Simulation summary

bare θ-TaN(0001), ending in Ta, surface Ta atom (bonded to 3 N, and to F of the adsorbate; 0.1 Å above the adsorbate-free surface's top heavy atom; one of 5 alike) beside reacted MoF6 (split into F4Mo (on Ta) and 2 × F (on Ta)), areal coverage of 1.12 per square nanometer by PBEsol ΔSCF on r²SCAN+rVV10 geometries (remark: its lab check passed, but had no case like this; the surface is metastable, as it has a lower form; other products may be lower) -> core-level Ta 4f7/2 binding-energy shift (relative to the substrate's own line) -0.30 eV
low-cristobalite SiO2 (101) facet terminated by single silanols at 4.9/nm², Ta atom (in C8H23N4Ta; bonded to 4 N, and to O of the surface) of the adsorbed product of the step O-Ta(NMe2)4* + H → O-Ta(NMe2)3(NMeCH2)* + H2 (earlier: Ta(NMe2)5 binds at O-H and loses NMe2 as HNMe2), areal coverage of 0.61 per square nanometer by r²SCAN ΔSCF on r²SCAN+rVV10 geometries (remark: not checked against measurements; the product may have lower forms; less sure for a transition metal in a compound) -> core-level Ta 4f7/2 binding-energy shift (relative to Ta bonded to 5 N in gaseous Ta(NMe2)5) 0.40 eV, initial-state part of the Ta 4f7/2 shift (relative to Ta bonded to 5 N in gaseous Ta(NMe2)5) 1.11 eV, final-state (screening) part of the Ta 4f7/2 shift (relative to Ta bonded to 5 N in gaseous Ta(NMe2)5) -0.71 eV